Crystal, Space group, System, Functional, Remark, Result
HfZrO4, Pc, "La on Hf's site next to Y on Hf's site, an ordered alloy, in its lowest form at each charge", hybrid DFT (HSE06), the pair may not be bound; not checked against measurements, "change in charged-state formation energy at E_F = VBM, q = -2, hydrostatic ΔV/V = -1.5% 471 meV; change in charged-state formation energy at E_F = VBM, q = -2, hydrostatic ΔV/V = +1.5% -450 meV; formation enthalpy change of the defect in charge state -2 with -2% equibiaxial strain in the (001) plane, Fermi energy at the valence-band edge 766 meV; formation enthalpy change of the defect in charge state -2 with +2% equibiaxial strain in the (001) plane, Fermi energy at the valence-band edge -705 meV; formation energy relative to the unstrained crystal at -1% strain under [100] uniaxial stress, charge -2, Fermi energy at the valence band edge 65 meV; formation energy relative to the unstrained crystal at +1% strain under [100] uniaxial stress, charge -2, Fermi energy at the valence band edge -64 meV"
α-quartz SiO2(0001) with 9.7 F per nm², -, "etch step (*O)SiF3 + F(g) → *O• + SiF4(g) (F• breaking the last Si-O back bond, from the Si side; once the site has reacted with 1 HF), 1.44 nm² cell", transition-state theory on HSE06-D3(BJ)//r2SCAN+rVV10 with a CCSD(T) cluster correction, this method missed its lab check on barriers; semilocal DFT tends to lower or remove radicals' barriers, "lg(r/s⁻¹) per free surface site at 25 °C, starting from the gas at a pressure of 1 Torr -8.9; lg(r/s⁻¹) per free surface site at 250 °C, starting from the gas at a pressure of 1 Torr -3.4; lg(r/s⁻¹) per free surface site at 600 °C, starting from the gas at a pressure of 1 Torr -0.4"
"indium gallium oxide (amorphous, 1 In per 1 Ga)", -, "O atom (neighbours In at 2.04 Å (which has 5 O), In at 2.06 Å (6 O), In at 2.10 Å (5 O); 2.69 Å from the defect) at an O vacancy (charge 0; the missing O was bonded to 3 In and 1 Ga; nearest metals In at 1.7 Å, Ga at 1.8 Å, In at 2.2 Å, In at 2.6 Å and Ga at 3.0 Å)", r2SCAN with a full core hole, such values missed their lab check; a learned potential made the glass, change in oxygen K-edge X-ray absorption onset energy from that of the same atom without the defect -0.28 eV; centre-of-gravity shift of the O K-edge absorption spectrum with respect to the same atom in the defect-free cell 0.24 eV
clean TiN(100) surface, -, "Br atom (bonded to Ti of the surface; one of 2 alike) of reacted Br2 (split into 2 × Br (on Ti)), adsorption density 0.86 nm⁻²", RPBE ΔSCF on r2SCAN+rVV10 geometries, "its lab check passed, but had no case like this; other products may be lower", "Br 3d5/2 BE (vs. E_F, one-point calibration to experiment) 68.41 eV"
Al3 Nb1, I4/mmm, "vacancy-mediated migration of Mg, substituting for Al, as a complex with a vacant Al site", DFT (r2SCAN), this method missed its lab check, E_a for diffusion at constant c_v 1.22 eV
CH3CH2O adsorbed on Mo(110) precovered with 1.7 PhEt per nm², -, "1.75 nm² cell, PhEt: ethylbenzene", rev-vdW-DF2, the search may have missed a lower arrangement of the layer, net atoms-in-molecules (AIM) charge of the adsorbate -0.66 e; Δφ on adsorption -0.13 eV; highest harmonic vibrational frequency of the adsorbate 3004 cm⁻¹
IrF₅(a) → IrF₄(a) + F(a) on the Ir(100) facet, -, -, rev-vdW-DF2, this method missed its lab check, activation energy from the adsorbed reactant 0.45 eV
Al3 Sc1, Pm-3m, "nickel atoms randomly occupying aluminum lattice sites, c = 12.0/100 per lattice site, or 16% relative to Al sites only", r2SCAN on PBEsol geometries, -, density of states at the Fermi level 0.43 states/(eV atom)
gaseous SOCl2, -, name: thionyl chloride, G0W0@ωB97X-D3(BJ)//ωB97X-D3(BJ), -, "binding energy of occupied level 7 counted down from the HOMO, degenerate levels counted once 16.2 eV; binding energy of occupied level 8 counted down from the HOMO, degenerate levels counted once 16.7 eV; binding energy of occupied level 9 counted down from the HOMO, degenerate levels counted once 17.0 eV"
"near-interface Si dangling bond backed by three Si, HfO₂ on Si(001)", -, "0.7 Å into the Si from interface 2, the lower (001) face of Si against HfO2, total charge 0, reaction: Si• + HF → Si-F + H", LC-ωPBE, one path at one site in one model; not checked against measurements, ΔE_rxn (separated reactants → separated products) -0.36 eV
amorphous In-Zn oxide (In:Zn = 5:1), -, "O atom (bonded to 3 In and 1 Zn; 2.59 Å from the defect) at an O vacancy (charge 0; the missing O was bonded to 2 In and 1 Zn; nearest metals Zn at 1.7 Å, In at 2.1 Å, In at 2.5 Å, Zn at 2.7 Å and In at 3.0 Å)", LAK on r2SCAN geometries, such values missed their lab check; a learned potential made the glass; it may ionize in a larger cell, ¹⁷O quadrupolar coupling constant C_Q -1.24 MHz
fluorinated monoclinic HfO₂(001) surface with 7.6 bridging fluorine atoms per square nanometre, -, "recoil ejection of Hf from the surface, kick 25° from the outward normal at a random open azimuth to the Hf atom, which has 4 Hf-O and 2 Hf-F bonds to the surface and lies 1.13 Å below the highest atom, 1.06 nm² cell at 0 K, one trajectory after a recoil of 30.67 eV", r2SCAN molecular dynamics, "may be off, as the trajectory didn't conserve energy well", potential energy change at 288.87 fs 16.27 eV; potential energy change at 322.61 fs 17.61 eV; potential energy change at 375.05 fs 19.15 eV
"initially bare α-Al2O3(1-102), after replacing 4.1 O per nm² by S", -, cell area 1.22 nm², r2SCAN+rVV10, -, VBM of the upper half of the slab vs. vacuum -6.85 eV; LUMO energy of the top half of the slab with respect to the vacuum level -2.80 eV
"N/ZrSi₂(021) with Si termination, N present as an atomic layer", -, "axes c < a < b, 9.8 N atoms/nm²", r2SCAN+rVV10 on rescaled rev-vdW-DF2 geometries, "the same calculation in rev-vdW-DF2 missed its lab check on pure metals; the layer reconstructs the surface, and other reconstructions may be lower", "E_ads per N atom vs. gas-phase NH₃ − (3/2) H₂, negative when exothermic -0.06 eV"
"amorphous multicomponent oxide with In, Ga and Zn cations in a mole ratio of 1:1:4", -, "Ga atom (bonded to 4 O; 3.00 Å from the defect) at interstitial H (charge -1; as H on metal; nearest metals Zn at 1.6 Å, Ga at 2.2 Å, Ga at 2.6 Å, Ga at 3.0 Å and Zn at 3.1 Å)", DFT (r2SCAN), such values missed their lab check; a learned potential made the glass; usually not the lowest form at this charge; includes a lasting rearrangement of the glass, C_Q(⁷¹Ga) -21.1 MHz; EFG tensor asymmetry 0.27
the aqueous cleavage of the Si-O bond of SiH2(GeH3)-OH (a cluster model of SiGe) by HF with H3O⁺, -, "3 further explicit waters, etchant at 1 mol/L, its parts already together, associative path", LC-ωPBE-D3(BJ)/SMD//B3LYP-D4, "this method missed its lab check; no saddle was found, so a constrained structure stands in for it", ΔG(isolated reactants → transition state 2) for cleavage of the Si–O bond at 25 °C 14.9 kJ mol⁻¹